Within vdW-DF2, CaIrFeP2 in I-4m2, #119 (remark: doubtful: it relaxed to a cell whose proportions differ from the given one's by over 8%) is found to have a volume per atom of 17.8 A^3/atom.